Simulation summary

ωB97M-V//ωB97X-D3(BJ) run on gas-phase dissociative ionization e⁻ + CoCp(SMe2) → Co(SMe2)⁺ + Cp + 2 e⁻ (remark: not checked against measurements) finished: 0 K thermochemical limit for the reaction = 9.28 eV
HSE06 on r2SCAN geometries run on Ge:Mg (Fd-3m, [Mg] = 6.8×10²⁰ cm⁻³, 1.56% of Ge sites), neutral dopants in a periodic supercell, undoped r2SCAN lattice parameters, without SOC, CBM taken at L (remark: this method missed its lab check; the band is ill-defined at some k-points; the Fermi level is uncertain) finished: optical band gap widening = 0.620 eV
transition-state theory on r2SCAN+rVV10 with PBEsol's prefactor run on isolated cobalt adatom on the (0001) surface of titanium subjected to 1.5% tensile biaxial strain (remark: not checked against measurements; the adatom is metastable, as it's lower once it enters or rearranges the surface; functionals disagree on its spin) finished: per-path rate constant for hopping in the lowest-barrier direction at 25 °C = 2.6e+10 s⁻¹, per-path rate constant for hopping in the lowest-barrier direction at 100 °C = 6.8e+10 s⁻¹
ωB97M-V/SMD//B3LYP-D4 run on second saddle point along the reaction coordinate for Si–Ge cleavage by HF2⁻ in water (SiGe modeled as a Si(GeH3)(OH)2-GeH3 cluster), 1 further explicit water, etchant at 1 mol/L, associative path; at this point: Si-Ge breaks finished: bond order (Wiberg) of the Si–Ge linkage to the departing fragment = 0.32, charge of the central Si in Knizia's intrinsic atomic orbital scheme = 1.50 e, q_IAO(leaving Ge) = -0.28 e
ωB97X-D3(BJ) run on the reactant complex of the gas-phase protolysis NbCl2F3 + HCl → NbCl3F2 + HF, singlet finished: d(Nb–F) for the bond broken by the reaction = 1.87 Å, Nb-F MBO (bond broken on reaction) = 0.91, d(H–Cl) for the bond broken by the reaction = 1.29 Å, H-Cl MBO (bond broken on reaction) = 0.95, Nb-Cl bond distance (bond that forms during the reaction) = 2.87 Å, Mayer bond order (MBO) of the Nb–Cl bond created during the reaction = 0.32
r2SCAN run on In-Ga-Zn oxide (amorphous, 2:1:3 metal atomic ratio), Zn atom (bonded to 4 O; to 5 O without the defect; 2.47 Å from the defect) at an O vacancy holding two H (charge 0; as two H on metals; the missing O was bonded to 3 In and 1 Zn; nearest metals In at 2.0 Å, In at 2.1 Å, Zn at 2.5 Å, In at 2.6 Å and Zn at 3.2 Å) (remark: such values missed their lab check; a learned potential made the glass) finished: ⁶⁷Zn C_Q = 21.2 MHz, ηQ = 0.55
ωB97X-D3(BJ) run on the transition state of the gas-phase oxidative addition Ru(C6H6) + CH4 → RuH(C6H6)(CH3), singlet path, step 2 of 2 (remark: spin-contaminated) finished: magnitude of ν_imag = 803 cm⁻¹, sum of Hirshfeld charges on the atoms of the first reactant = 0.07 e, absolute net spin population of the first-reactant fragment = 0.02
PBE0-D3(BJ)//ωB97X-D3(BJ) run on reactant complex of the gas-phase ligand exchange Sc(acac)3 + AlH3 → ScH(acac)2 + AlH2(acac), singlet; acac: acetylacetonate (remark: not checked against measurements) finished: relative enthalpy ΔH at 298 K (isolated reactants taken as zero) = -102.3 kJ/mol
HSE06 ΔSCF on r2SCAN geometries run on a-In-Zn-O (cation ratio In:Zn = 1:5), O atom (neighbours Zn at 1.90 Å (which has 4 O), Zn at 2.06 Å (4 O), In at 2.15 Å (3 O), In at 2.42 Å (6 O); 2.44 Å from the defect) at an O vacancy with one H 3.5 Å away (charge -1; as H on metal; the missing O was bonded to 1 In and 3 Zn; the metals nearest to the vacant site are In at 1.6 Å, Zn at 1.9 Å, Zn at 2.6 Å, Zn at 2.6 Å and Zn at 3.0 Å) (remark: not checked against measurements; a learned potential made the glass; metals trap two of the electrons, and in HSE06 such forms are almost never as stable as charge +1; includes a lasting rearrangement of the glass; without the cell's charged background, about 0.2 eV higher per unit of positive charge) finished: ΔBE(O 1s) relative to the O mean in the defect-free film = -0.76 eV
r2SCAN+rVV10 run on amorphous Si3N4 surface carrying 4.3 × 10¹⁴ NH2/cm² and 4.3 × 10¹⁴ NH/cm², band of the antisymmetric N-H stretch of NH2 bonded to Si (the lower in wavenumber of 2 such; one mode per cell) at the reacting site before the step N-H* + SiMe3(NMe2) → N-SiMe3* + HNMe2, in-plane cell area of 1.2 nm² (remark: one small patch, and a learned potential made the glass) finished: bond length averaged over the stretching bonds = 1.015 Å, longitudinal interatomic force constant (Cartesian IFC) of the bond = 40.8 eV/Å²
RPBE on rescaled r2SCAN geometries run on Os2Al3 [I4/mmm, #139], free-standing (110) slab, 0.66 nm thick,, 3-layer slab at 300 K, current in the [1-1-1] direction (remark: not checked against measurements) finished: width-normalised ballistic conductance for a chemical potential shift of -0.2 eV = 5.26 G₀/nm, width-normalised ballistic conductance for a chemical potential shift of -0.1 eV = 5.52 G₀/nm, width-normalised ballistic conductance for a chemical potential shift of +0.1 eV = 4.90 G₀/nm, width-normalised ballistic conductance for a chemical potential shift of +0.2 eV = 4.31 G₀/nm
r2SCAN ΔSCF on r2SCAN+rVV10 geometries run on germanium (100) surface (2×1) whose dimers each carry one hydrogen atom and one OH group, with all the groups on the same side of the row, N atom (in C8H25HfN4; bonded to 2 C and Hf; one of 2 alike) of reacted Hf(NMe2)4 (turned into C8H26HfN4O (with H2O from the slab, on Ge and O)), adsorbate coverage of 0.78 per nm² (remark: its lab check passed, but had no case like this; other products may be lower) finished: N 1s core ionization energy (relative to the vacuum level of the surface with no adsorbate, calibrated using one experimental peak) = 401.71 eV
HSE06 run on an Al vacancy near the interface of Al2O3 on Al0.25Ga0.75N(0001), 4.1 Å into the Al0.25Ga0.75N from interface 2, the N face, (000-1), of Al0.25Ga0.75N against Al2O3, at a site bonded to 4 N (remark: one site in one model; this method missed its lab check) finished: defect effective U parameter centered on charge state -1 = 0.50 eV, defect effective U parameter centered on charge state -2 = 0.42 eV
rev-vdW-DF2 run on the reaction Ta(CH3)3Cl2* → Ta(CH3)3Cl* + Cl* on Si-terminated TaSi2(10-12) precovered with 6.5 CH3 per nm², 1.53 nm² cell (remark: this method missed its lab check on clean surfaces' barriers; the saddle has no imaginary mode on a rigid slab; the surface itself rearranges; the layer rearranges into a higher form than its reference, and a lower one may exist) finished: energy of the activated complex relative to the reactant in the gas phase = 1.33 eV
RPBE//r2SCAN+rVV10 run on (100) ScF3 at the fivefold site, ligand transfer F* + SiCl3(CH3) → Cl* + SiFCl2(CH3), which hands Cl to a top Sc atom (originally bonded to 5 F), surface area of 1.62 nm² per cell (remark: r2SCAN+rVV10 missed its lab check on barriers; a more strongly bound state lies off this path; the barrier may be largely the molecule's release from another site) finished: maximum energy climb along the path through desorption, from any state to a later one = 0.85 eV
HSE06 on r2SCAN geometries run on heavily beryllium-doped SiGe (F-43m, 1.5×10²¹ dopant atoms/cm³ on 6.25% of the silicon sites), ordered alloy, periodically repeated neutral dopants, lattice constants fixed at the undoped r2SCAN values, no SOC (remark: not checked against measurements) finished: number of delocalised holes introduced per dopant = 2, calculated forbidden energy gap of the dopant-free host = 1.091 eV